First-principles data

We ran DFT-PBEsol on ordered Zr$_2$Sn$_{0.75}$Ge$_{0.25}$ (I4mm) and found that its mean atomic volume is 22 A^3/atom.
When MoRu7 (Fmm2) is calculated with r2SCAN+D3(BJ), the mean atomic volume is 14 A^3/atom.
When Cs2CaSe2 (Ibam) is calculated with DFT (LDA), the mean atomic volume is 38 A^3/atom.
We ran MACE-MPA-0 (machine-learned potential) on SrCdCu$_4$O$_6$ (Pmm2) ((001)-plane biaxial strain: +2.4%) and found that its mean atomic volume is 13 A^3/atom.